First-principles data

Calculations on W5Mo6Cr (space group Immm, No. 71) with r2SCAN meta-GGA yield a magnetisation of 0.017 T and a spin polarisation at Fermi level of -2 %.
Calculations on Li3Ce2MnS6 (space group C2/m, No. 12) with r2SCAN meta-GGA yield a magnetisation of 0.29 T and a spin polarisation at Fermi level of 100 %.
With r2SCAN meta-GGA, we obtain for Ce5ThP6 (space group C2/m) a magnetisation of 0.18 T and a spin polarisation at Fermi level of 64 %.
Calculations on C4H18Cl4MnN8O4 (space group P2_1/c, No. 14) with r2SCAN+rVV10 yield a magnetisation of 0.15 T.
With r2SCAN meta-GGA, we obtain for Gd2TiO5 (space group Pnma, No. 62) a magnetisation of 0.38 T.
Calculations on LaEuPt2 (space group Amm2) with r2SCAN meta-GGA yield a magnetisation of 0.83 T and a spin polarisation at Fermi level of 34 %.
Calculations on FeTiIrO6 (space group P-31c, No. 163) with r2SCAN+U yield a magnetisation of 0.37 T and a spin polarisation at Fermi level of 100 %.
With r2SCAN+U, we obtain for BiNi2O4 (space group Fd-3m) a magnetisation of 0.44 T and a spin polarisation at Fermi level of -72 %.
Calculations on LiCr2F6 (space group Pc) with r2SCAN+U yield a magnetisation of 0.80 T.
Calculations on CeZr2F11 (space group Ibam, No. 72) with r2SCAN+U yield a magnetisation of 0.054 T.
With r2SCAN meta-GGA, we obtain for Ni8In (space group I4/mmm, No. 139) a magnetisation of 0.50 T and a spin polarisation at Fermi level of -65 %.
Calculations on FeZr6Cl15 (space group Im-3m) with r2SCAN+rVV10 yield a magnetisation of 0.022 T.
With r2SCAN+U, we obtain for EuAmZrTiO6 (space group F-43m, No. 216) a magnetisation of 1.25 T and a spin polarisation at Fermi level of 100 %.
Calculations on CeHg2In3Br6 (space group C2/m, No. 12) with r2SCAN+U yield a magnetisation of 0.026 T.
Calculations on Ca4RhBi (space group C2/c, No. 15) with r2SCAN meta-GGA yield a magnetisation of 0.013 T and a spin polarisation at Fermi level of 2 %.
With r2SCAN+U, we obtain for MgMnO3 (space group R-3) a magnetisation of 0.72 T.